Calculated properties

According to DFT-HSE06, the (010) surface of RbCl2F [Cm] (9.2 Å film) has a γ_surf of 0.10 J m-2.